[DFT (r2SCAN)] monoclinic MoO2 in P21/c, (10-1) surface (remark: on (10−1), nearest to Mo and O): r²SCAN barrier height Eb for dissociative chemisorption of gaseous H₂ = 0.2 eV, dissociation barrier of adsorbed H₂ (r2SCAN) = 0.49 eV, transition-state (TS) energy for H₂ splitting at the r2SCAN level = 0.20 eV, r2SCAN final-state (FS) energy of H₂ split into neighbouring adsorbates = -0.33 eV
[r2SCAN+rVV10] hexagonal ordered GaSb₀.₇₅As₀.₂₅ in P6₃mc, hexagonal: V/N = 26.9 A^3/atom
[r2SCAN+rVV10] trechmannite AgAsS₂: calculated density = 4.52 g/cm³, signed distance to the hull of all other phases (positive above) = 107 meV atom⁻¹, cohesive energy = 3.17 eV atom⁻¹ [experiment: density 4.77 g/cm³ (trechmannite, synthetic, X-ray density)]
[HSE06 with spin-orbit coupling] tetragonal SnRaAs₂ in I4/mcm, tetragonal: offset of the lowest direct bandgap above the fundamental bandgap (HSE06 hybrid functional with spin–orbit interaction) = 1.03 eV, Eg(HSE06) − Eg(HSE06+SOC) = 0.23 eV
[DFT (r2SCAN)] rhombohedral B₁₃C₂(101̄4) surface: surface formation energy = 2.67 J m-2
[DFT (r2SCAN)] LaCuAl3 in P4/nmm, interstitial H: binding energy (BE) of one additional H atom = 1.06 eV, lattice volume expansion due to a single hydrogen interstitial = 4.0 Å^3, H-induced change in net cell magnetic moment (one atom added) = -0.76 μ_B
[r2SCAN+rVV10] SrCd2As2 in P-3m1: donor level depth EC − ED (hydrogenic model) = 2.8 meV, donor Bohr radius = 131.3 Å, ε_static (point-charge screening) = 19.2
[DFT (r2SCAN)] Zr2Be15Al2 in R-3m: elastic shear modulus = 130 GPa, Young's modulus E = 290 GPa
[r2SCAN+rVV10] Ge15As8Te4 in Pm-3n: net spin moment = 0.00 μ_B/atom
[DFT (r2SCAN)] monoclinic Ba₅Ge₄S₃ in P2₁/m, monoclinic: calculated density = 4.53 g/cm³, signed distance to the hull of all other phases (positive above) = 61 meV atom⁻¹, cohesive energy = 4.35 eV atom⁻¹
[DFT (r2SCAN)] orthorhombic In₂Ge₂S₅(100) surface in Pna2₁, orthorhombic (remark: perhaps lowered by a distortion): surface formation energy = 0.34 J m-2
[hybrid DFT (HSE06)] triclinic MoS₈ in P1̄, triclinic: calculated electronic band gap = 1.52 eV
[DFT (r2SCAN)] tetragonal CuMgAs in P4/nmm, tetragonal: calculated density = 5.50 g/cm³, signed distance to the hull of all other phases (positive above) = 22 meV atom⁻¹, cohesive energy = 3.25 eV atom⁻¹
[r2SCAN+rVV10] orthorhombic calcium orthotellurate (Ca₃TeO₆) in Pna2₁, orthorhombic, spin-paired calculation: V/N = 13.7 A^3/atom
[r2SCAN+rVV10] Sc4AsSe3 in I4/mmm: net spin moment = 0.00 μ_B/atom
[r2SCAN+U] La4Ni2O9 in P42/nnm: ΔHf = -2.82 eV atom⁻¹